## Pt$_{2}$Si on top of Ga$_{2}$AsSb(001)
r2SCAN results
specific interface energy γ$_{i}$: 0.66 J/m^2

## TaSi$_{2}$ on top of BP(110)
r2SCAN results
specific interface energy γ$_{i}$: 2.25 J/m^2

## Ru2P on 3C-SiC(001)
r2SCAN results
specific interface energy γ$_{i}$: 1.18 J/m^2

## Hf$_{5}$Ge$_{3}$ on top of 6H-SiC(000$\bar{1}$)
r2SCAN results
specific interface energy γ$_{i}$: 1.50 J/m^2

## TaSi$_{2}$ on top of Si(100), with interfacial Ir
r2SCAN results
specific interface energy γ$_{i}$: 1.17 J/m^2

## Y$_{5}$Ge$_{3}$ on top of InAlAs$_{2}$(001)
r2SCAN results
specific interface energy γ$_{i}$: -0.55 J/m^2

## Al on Ga2AsSb(001)
r2SCAN results
specific interface energy γ$_{i}$: 0.73 J/m^2

## Sr$_{5}$Si$_{3}$ on top of O-terminated diamond(100)
r2SCAN results
specific interface energy γ$_{i}$: -4.31 J/m^2

## TiPt8 on InP(110)
r2SCAN results
specific interface energy γ$_{i}$: 0.14 J/m^2

## V$_{3}$Si on top of InGaAs$_{2}$(110)
r2SCAN results
specific interface energy γ$_{i}$: 0.88 J/m^2

## Ni$_{3}$Sn$_{4}$ on top of Cd$_{2}$SeTe(001)
r2SCAN results
specific interface energy γ$_{i}$: 0.76 J/m^2

## VSi2 on O-terminated diamond(001)
r2SCAN results
specific interface energy γ$_{i}$: -1.64 J/m^2